DFT results

## Cu$_{2}$GaAlTe$_{4}$ in No. 82
r2SCAN with spin–orbit coupling results
remark: The undoped crystal's own electrons and holes change the coefficient by 10 μV/K or more up to 10¹⁸ per cm³ at 900 K, and the second set's often at heavier doping and lower temperature too. Those values hang on the gap, and on giving electrons and holes the same relaxation time. r2SCAN usually makes a gap too narrow. HSE06 gives these bands a gap of 1.39 eV
thermoelectric power of the undoped crystal at 600 K: -194 uV/K
thermoelectric power of the undoped crystal at 900 K: -101 uV/K